DFT results

Calculations on NbHf₂ in P3̄m1, no. 164 (at 1 GPa) with MACE-MPA-0 (machine-learned potential) yield a cell volume per atom of 21 Å3/atom. Calculations on NaSn3 in Pm-3m (-2.4% uniaxial strain along [001]) with MACE-MPA-0 (machine-learned potential) yield a cell volume per atom of 26 Å3/atom. Calculations on NbVC₂ in P6̄m2, no. 187 (under biaxial strain of -3% in the (0001) plane) with revPBE yield a cell volume per atom of 10 Å3/atom. With PET-OMAD-S (machine-learned potential), we obtain for HfSi₅N₈ in Pm, no. 6 a cell volume per atom of 11 Å3/atom. With MACE-MPA-0 (machine-learned potential), we obtain for Ga₃ScCu₄O₈ in P3̄m1, no. 164 a cell volume per atom of 12 Å3/atom. With MACE-MPA-0 (machine-learned potential), we obtain for TaNa₂AsO₆ in R3̄, no. 148 a cell volume per atom of 11 Å3/atom. With SCAN, we obtain for MoTiC in R3m, no. 160 a cell volume per atom of 13 Å3/atom. Calculations on ZnMgSi₂O₆ in Cm, no. 8 with MACE-MPA-0 (machine-learned potential) yield a cell volume per atom of 10 Å3/atom.